Simulation summary

Task: estimate the r2SCAN result for Ti2B2C in No. 194.
Answer: total magnetic moment per atom 0.00 μ_B/atom

Q: What does r2SCAN give for Be4Ba3Si4B4O21 in No. 31?
A: The heat of formation is -3.02 eV atom⁻¹.

Q: What does r2SCAN give for SnMg2GeN4 in No. 31?
A: The electronic contribution to the dielectric constant from r2SCAN is 5.12.

Task: estimate the HSE06 result for copper zinc platinum oxide (Cu5ZnPt2O8) in No. 71 (temperature: 300).
Answer: four-phonon contribution to the total scattering rate of heat-carrying phonons at 300 K (HSE06) 15 % and mean free path above which phonons carry half of the heat at 300 K (Boltzmann transport, HSE06) 73.2 nm

Q: What does Boltzmann equation in r2SCAN give for Al2BeGeN4 in No. 31 (temperature: 300)?
A: The average lattice thermal conductivity at 300 K from the Boltzmann transport equation with r2SCAN is 77.32 W/(m K), the lowest directional κL at 300 K (r2SCAN) is 74.9 W/(m K), the highest-to-lowest directional ratio of lattice thermal conductivity κl at 300 K obtained by solving the BTE with r2SCAN force constants is 1.05, the average relative linewidth ⟨Γ/ω⟩ at 300 K from the r2SCAN phonon Boltzmann equation is 0.27 % and the coherence fraction κC/(κP + κC) at 300 K from r2SCAN BTE calculations is 0.24 %.

Task: estimate the Boltzmann equation in the hybrid HSE06 result for Sr2Al2TiGeO12B2 in No. 147 (temperature: 300).
Answer: average lattice thermal conductivity at 300 K from the Boltzmann transport equation (HSE06) 5.23 W/(m K), HSE06 lattice thermal conductivity along the least conductive direction at 300 K 1.82 W/(m K), κ_lat anisotropy (most conductive over least conductive direction) at T = 300 K in HSE06 3.8, mean phonon Γ/ω (HSE06, 300 K) 1.9 % and proportion of lattice thermal conductivity due to interband phonon tunnelling at 300 K (Boltzmann transport, HSE06) 9.61 %

Q: What does PBEsol, with independent particles give for titanium tungsten arsenide (TiWAs2) in No. 187 (gap: HSE06)?
A: The thickness giving an optical density (OD) of 3 at a wavelength of 193 nm is 37 nm, the 193 nm refractive index (RI) of the film is 1.95 and the extinction coefficient k of the film at 193 nm is 2.83.

Q: What does Boltzmann equation in r2SCAN give for magnesium zirconium oxide (Mg4Zr15O34) in No. 2 (temperature: 300)?
A: The lattice thermal conductivity (κxx + κyy + κzz)/3 at 300 K in r2SCAN is 1.82 W/(m K), the lattice thermal conductivity along the least conductive direction at 300 K (BTE, r2SCAN) is 1.68 W/(m K), the highest-to-lowest directional ratio of lattice thermal conductivity κl at 300 K obtained by solving the BTE with r2SCAN force constants is 1.17, the average relative linewidth ⟨Γ/ω⟩ at 300 K from the r2SCAN phonon Boltzmann equation is 5.33 % and the coherence fraction κC/(κP + κC) at 300 K from r2SCAN BTE calculations is 59.14 %.